DFT results

[r²SCAN] HfV6Rh [P21/m]: net magnetization = 0.00 Bohr magnetons per atom